Computed values

We ran GGA-PBEsol on the band of the bend of OH bonded to two Al (the 3rd highest in wavenumber of 3 such; one mode per cell) at the reacting site before the step O-H* + SiMe3(NMe2) → O-SiMe3* + HNMe2 on hydroxylated α-Al2O3(0001) slab bearing 15.3 bridging OH per square nanometer of surface (1.4 nm² cell) (remark: not checked against measurements; less sure, as it couples to atoms that were held; rough, from few k-points) and found that its infrared band strength per cell, summed over the two in-plane axes is 580 km/mol.
We ran GGA-PBEsol on the band of the rock of CH3 bonded to Si (mixed with the antisymmetric Si-C stretch of CH3 bonded to Si; the 3rd highest in wavenumber of 3 such; 2 modes per cell) at the reacting site after the step SiMe3(NMe2) → SiMe3* + NMe2* on p(2×2) buckled-dimer reconstruction of clean Si(100) (1.2 nm² cell) (remark: not checked against measurements; the product may have lower forms) and found that its IR intensity per cell with the field normal to the surface is 0.0 km/mol.
When the band of the symmetric C-H stretch of CH3 bonded to Si (2 modes per cell) at the reacting site after the step O-H* + SiMe3(NMe2) → O-SiMe2(NMe2)* + CH4 on amorphous SiO2 with 4.1 OH/nm² (1.5 nm² cell) is calculated with r2SCAN+rVV10 (remark: not checked against measurements; one small patch, and a learned potential made the glass; noisy force constants; the product may have lower forms), the IR intensity per cell with the field normal to the surface is 2.2 km/mol.
When the band of the Ge-H stretch of GeH bonded to three Ge (2 modes per cell) at the reacting site before the step Si2H6(g) → Si2H5* + H* (at two bonded surface atoms (bare Ge and bare Ge)) on otherwise hydrogen-covered germanium (110) face (1.4 nm² cell) is calculated with r2SCAN+rVV10 (remark: not checked against measurements; this method's intensities are noisy on Si and Ge, and weak ones by twofold or more), the IR intensity per cell with the field normal to the surface is 36 km/mol.
We ran GGA-PBEsol on the band of the bend of SiH bonded to two C and Si (the lower in wavenumber of 2 such; one mode per cell) at the reacting site before the step CH3(g) + H* → CH4(g) (at a surface Si atom) on H-covered 3C-SiC(001)-2×1 (1.5 nm² cell) (remark: not checked against measurements; less sure, as it couples to atoms that were held) and found that its IR intensity per cell with the field normal to the surface is 0.0 km/mol.
When the band of the rock of OH2 bonded to Zn (mixed with the wag of OH2 bonded to Zn; bend of OH bonded to three Zn; 4 modes per cell) on ZnO(10-10) (wurtzite, hydroxylated, terminal OH 3.0/nm², bridging OH 3.0/nm², H2O 3.0/nm²) (1.3 nm² cell) is calculated with GGA-PBEsol (remark: not checked against measurements; rough, from few k-points), the infrared band strength per cell, summed over the two in-plane axes is 610 km/mol.
We ran r2SCAN+rVV10 on the band of the bend of OH bonded to Hf (one mode per cell) at the reacting site before the step OH* + aniline → NHPh* + H2O on hydroxylated (-111) surface of monoclinic HfO2 with 2.3 terminal OH/nm² and 2.3 bridging OH/nm² (1.3 nm² cell) (remark: not checked against measurements) and found that its IR intensity per cell with the field normal to the surface is 26 km/mol.
We ran r2SCAN+rVV10 on the band of the scissor of NH2 bonded to Si (2 modes per cell) at the reacting site after the step N-H* + HfCp(NMe2)3 → N-Hf(C5H5)(NMe2)2* + HNMe2 on β-Si3N4(0001) with 6.0 NH2/nm² and 6.0 NH/nm² (1.5 nm² cell) (remark: not checked against measurements; the product may have lower forms) and found that its IR intensity per cell with the field normal to the surface is 26 km/mol.
When the band of the bend of AsH bonded to As and two Ga (the lower in wavenumber of 2 such; 4 modes per cell) on GaAs(100)-(2×2), ending in As dimers with one H each (1.3 nm² cell) is calculated with r2SCAN+rVV10 (remark: not checked against measurements), the IR intensity per cell with the field normal to the surface is 0.2 km/mol.